Simulation summary

Calculations on an intermediate of the gas-phase ligand exchange W((CH3)3CN)2(N(CH3)2)2 + AlH3 → WH((CH3)3CN)2(N(CH3)2) + AlH2(N(CH3)2) (singlet state, old and new bonds both present) with PBE0-D3(BJ)//ωB97X-D3(BJ) (remark: not checked against measurements) yield a ΔH_298 with respect to the isolated reactants of -137.5 kJ mol⁻¹.